Computed values

r2SCAN gives the B(Ga)-In(Ga) associate in wurtzite gallium(III) nitride a lowest energy found at a separation of 4.5 Å relative to the nearest-neighbor pair (charge state 0) of 0.15 eV.